When Y3Zr2N4(001) surface (C2/m, monoclinic) is calculated with r2SCAN, the surface formation energy is 1.9 J/m². We ran r2SCAN+rVV10 on the (20-1) surface of LiTi2S4 (C2/m) and found that its surface formation energy is 0.6 J/m². We ran PBEsol on HfTaN(001) surface (P4/nmm, tetragonal) and found that its surface formation energy is 2.0 J/m². We ran r2SCAN+rVV10 on the (100) surface of Zn2SeS (P-4m2) and found that its surface formation energy is 0.6 J/m².